## Fe2CoNi(11-20) slab (No. 160), 7.4 Å slab
DFT-HSE06 results
remark: doubtful: it includes the strain energy of another functional's geometry
surface formation energy: 1.6 J m-2

## corundum-type V2O3(10-11) slab (No. 167), 6.0 Å slab
DFT-HSE06 results
remark: doubtful: it includes the strain energy of another functional's geometry
surface formation energy: 1.8 J m-2

## SrSnS2 (P21/m), (110) surface, 8.8 Å film
DFT-PBEsol results
surface formation energy: 0.3 J m-2

## ZrCo2P2 (I4/mmm), (100) surface, 3.7 Å film
DFT-PBEsol results
surface formation energy: 2.1 J m-2

## TiMoAl2(010) slab (No. 44), 8.4 Å slab
PET-OMat-S (machine-learned potential) results
surface formation energy: 1.8 J m-2

## Cs2SnCl4Br2(100) slab (No. 139), 3.8 Å slab
N12 results
remark: doubtful: it includes the strain energy of another functional's geometry
surface formation energy: 0.1 J m-2

## ScPtIn2(100) slab (No. 139), 6.7 Å slab
DFT-PBEsol results
surface formation energy: 1.1 J m-2

## Mg3Y3Rh2Zn (P-62m), (10-10) surface, 19.2 Å film
WC results
remark: doubtful: it includes the strain energy of another functional's geometry
surface formation energy: 1.4 J m-2

## Ca6AgGa5 (Cmmm), (100) surface, 7.7 Å film
DFT-r2SCAN results
remark: doubtful: it includes the strain energy of another functional's geometry
surface formation energy: 0.8 J m-2

## CaPt2Ga2(100) slab (No. 139), 8.2 Å slab
PET-OMat-S (machine-learned potential) results
surface formation energy: 0.9 J m-2

## Mg2Rh6C(111) slab (No. 225), 18.1 Å slab
vdW-DF2 results
remark: doubtful: it includes the strain energy of another functional's geometry
surface formation energy: 1.4 J m-2

## V4Mo5(110) slab (No. 139), 19.4 Å slab
DFT-HSE06 results
remark: doubtful: it includes the strain energy of another functional's geometry
surface formation energy: 3.0 J m-2